1. triclinic RuFrCl2F4 [P-1, triclinic]: PBEsol (remark: not the ground state) average nearest-neighbor distance ⟨dNN⟩ 2.140 Å, unit-cell edge length a 6.007 Å, lattice parameter c 6.324 Å, average distance from F to the nearest atom 1.881 Å, average distance from Cl to the nearest atom 2.270 Å
2. tetragonal ordered Cs0.5Li0.5I [P4/nmm, tetragonal], +3% [001] uniaxial strain, lateral dimensions fixed: r²SCAN average nearest-neighbor distance ⟨dNN⟩ 3.119 Å, shortest Li–neighbor distance in the first coordination shell 2.753 Å, largest Li–ligand distance in the first coordination shell 2.969 Å
3. trigonal CrVC [P3m1, trigonal]: r²SCAN (remark: doubtful: the cells may be in different spin or electronic states, so their differences needn't come from the stated change) average nearest-neighbor distance ⟨dNN⟩ 1.971 Å
4. tetragonal Zn4Co3Rh [P4/mmm, tetragonal], in the RhPt3Zn4 lattice: PBEsol average nearest-neighbor distance ⟨dNN⟩ 2.598 Å, average of the 8 shortest interatomic distances from the Co site 2.602 Å
5. monoclinic CsH2N [Cm, monoclinic], biaxially strained by +2% in the (100) plane, cell otherwise fixed: r²SCAN average nearest-neighbor distance ⟨dNN⟩ 1.516 Å, shortest Cs–neighbor distance in the first coordination shell 2.991 Å, largest Cs–ligand distance in the first coordination shell 3.625 Å
6. orthorhombic AuTa4 [Fmmm, orthorhombic], biaxially strained by -3% in the (010) plane, cell otherwise fixed: r²SCAN average nearest-neighbor distance ⟨dNN⟩ 2.757 Å, shortest Ta–neighbor distance in the first coordination shell 2.754 Å, largest Ta–ligand distance in the first coordination shell 3.329 Å
7. rhombohedral HfMnF6 [R-3, rhombohedral], in the MnTiF6 lattice: r²SCAN average nearest-neighbor distance ⟨dNN⟩ 2.009 Å, average of the 6 shortest interatomic distances from the Hf site 1.998 Å
8. cubic InPdZrLi [F-43m, cubic], in the LiTiPdIn lattice: r²SCAN average nearest-neighbor distance ⟨dNN⟩ 2.743 Å, average of the 8 shortest interatomic distances from the Zr site 2.743 Å
9. orthorhombic CoZr3 [Cmcm, orthorhombic], [010]–[001] shear strain: +1.5%: r²SCAN average nearest-neighbor distance ⟨dNN⟩ 2.578 Å, shortest Co–neighbor distance in the first coordination shell 2.563 Å, largest Co–ligand distance in the first coordination shell 2.616 Å
10. cubic ordered Mg0.25Zn0.75Te [P-43m, cubic], biaxially strained by +3% in the (110) plane, cell otherwise fixed: r²SCAN average nearest-neighbor distance ⟨dNN⟩ 2.716 Å, shortest Mg–neighbor distance in the first coordination shell 2.810 Å, largest Mg–ligand distance in the first coordination shell 2.829 Å
11. monoclinic ordered Sc0.25In0.25Ga0.5N [C2/m, monoclinic], in the ScInAl2N4 lattice: r²SCAN average nearest-neighbor distance ⟨dNN⟩ 2.124 Å, average of the 6 shortest interatomic distances from the Ga site 2.109 Å
12. tetragonal Rh4W [I4/m, tetragonal], in the CrRh4 lattice: r²SCAN average nearest-neighbor distance ⟨dNN⟩ 2.654 Å, average of the 12 shortest interatomic distances from the W site 2.675 Å
13. AgLiIn2Se4 [I-4], on the lattice of NaLiIn2Se4: r²SCAN average nearest-neighbor distance ⟨dNN⟩ 2.639 Å, average of the 4 shortest interatomic distances from the Ag site 2.713 Å
14. trigonal Ga2CaSi2 [P-3m1, trigonal]: r²SCAN (remark: doubtful: two programs disagree under PBEsol) average nearest-neighbor distance ⟨dNN⟩ 2.580 Å
15. rhombohedral ordered CdSe0.2Te0.8 [R3m, rhombohedral], biaxially strained by -3% in the (0001) plane, cell otherwise fixed: HSE06 average nearest-neighbor distance ⟨dNN⟩ 2.731 Å, shortest Te–neighbor distance in the first coordination shell 2.769 Å, largest Te–ligand distance in the first coordination shell 2.800 Å
16. monoclinic ordered LaYP0.5Sb0.5Bi [P2/m, monoclinic], biaxially strained by +2.4% in the (100) plane, cell otherwise fixed: r²SCAN average nearest-neighbor distance ⟨dNN⟩ 3.155 Å, shortest La–neighbor distance in the first coordination shell 3.092 Å, largest La–ligand distance in the first coordination shell 3.313 Å
17. orthorhombic Mo5Ta [Cmmm, orthorhombic], biaxially strained by +2% in the (001) plane, cell otherwise fixed: r²SCAN average nearest-neighbor distance ⟨dNN⟩ 2.755 Å, shortest Mo–neighbor distance in the first coordination shell 2.743 Å, largest Mo–ligand distance in the first coordination shell 2.816 Å
18. tetragonal ordered In0.75Ga0.25As [P-4m2, tetragonal], biaxially strained by +1.5% in the (110) plane, cell otherwise fixed: r²SCAN average nearest-neighbor distance ⟨dNN⟩ 2.608 Å, shortest As–neighbor distance in the first coordination shell 2.531 Å, largest As–ligand distance in the first coordination shell 2.661 Å
19. tetragonal ZnCoZrSc [P4mm, tetragonal], [001]–[100] shear strain: +3%: r²SCAN average nearest-neighbor distance ⟨dNN⟩ 2.761 Å, shortest Zn–neighbor distance in the first coordination shell 2.844 Å, largest Zn–ligand distance in the first coordination shell 3.314 Å
20. Al4NPAs2 [Amm2], on the lattice of Ga4NPAs2: r²SCAN average nearest-neighbor distance ⟨dNN⟩ 2.185 Å, mean first-shell distance at the Al site 2.209 Å
21. monoclinic ordered Mg0.25Cd0.75Se0.25Te0.75 [Pm, monoclinic], in the MgCd3STe3 lattice: r²SCAN average nearest-neighbor distance ⟨dNN⟩ 2.700 Å, average of the 4 shortest interatomic distances from the Se site 2.656 Å
22. orthorhombic PtPdSi2 [Pmn21, orthorhombic], in the CoPtSi2 lattice: r²SCAN average nearest-neighbor distance ⟨dNN⟩ 2.366 Å, average of the 10 shortest interatomic distances from the Pd site 2.568 Å
23. orthorhombic PtSr2O4 [Imma, orthorhombic], in the Ca2PtO4 lattice: r²SCAN average nearest-neighbor distance ⟨dNN⟩ 2.079 Å, mean first-shell distance at the Sr site 2.320 Å
24. scheelite-type calcium molybdenum oxide, +2% [001] uniaxial strain, lateral dimensions fixed: r²SCAN average nearest-neighbor distance ⟨dNN⟩ 1.893 Å, shortest O–neighbor distance in the first coordination shell 1.777 Å, largest O–ligand distance in the first coordination shell 1.777 Å
25. trigonal B3P2Sb [P3m1, trigonal], biaxially strained by +1% in the (0001) plane, cell otherwise fixed: r²SCAN average nearest-neighbor distance ⟨dNN⟩ 2.002 Å, shortest P–neighbor distance in the first coordination shell 1.925 Å, largest P–ligand distance in the first coordination shell 2.072 Å
26. orthorhombic NiV2Si2 [Immm, orthorhombic], in the Nb2NiSi2 lattice: r²SCAN average nearest-neighbor distance ⟨dNN⟩ 2.408 Å, average of the 15 shortest interatomic distances from the V site 2.913 Å
27. tetragonal Cs2POF5 [I4mm, tetragonal]: r²SCAN average nearest-neighbor distance ⟨dNN⟩ 1.974 Å, average of the 6 shortest interatomic distances from the P site 1.662 Å
28. ZnAlSbTe [R3m], +2% uniaxial strain along [1-100], other dimensions held: r²SCAN average nearest-neighbor distance ⟨dNN⟩ 2.650 Å, shortest Sb–neighbor distance in the first coordination shell 2.625 Å, largest Sb–ligand distance in the first coordination shell 2.686 Å
29. Rb2ClBr [P4/mmm], on the lattice of Cs2ClBr: HSE06 average nearest-neighbor distance ⟨dNN⟩ 3.604 Å, average of the 6 shortest interatomic distances from the Rb site 3.604 Å
30. orthorhombic silver gallium diselenide (AgGaSe2) [Pmn21, orthorhombic], in the InGaSe2 lattice: PBEsol average nearest-neighbor distance ⟨dNN⟩ 2.468 Å, average of the 4 shortest interatomic distances from the Ag site 2.665 Å
31. rhombohedral zirconium(IV) telluride (ZrTe2) [R-3m, rhombohedral], biaxially strained by +1% in the (0001) plane, cell otherwise fixed: r2SCAN+D3(BJ) average nearest-neighbor distance ⟨dNN⟩ 2.912 Å, shortest Zr–neighbor distance in the first coordination shell 2.912 Å, largest Zr–ligand distance in the first coordination shell 2.912 Å
32. tetragonal AuNiTi2 [P4mm, tetragonal], biaxially strained by +2.4% in the (100) plane, cell otherwise fixed: r²SCAN average nearest-neighbor distance ⟨dNN⟩ 2.655 Å, shortest Ti–neighbor distance in the first coordination shell 2.552 Å, largest Ti–ligand distance in the first coordination shell 3.345 Å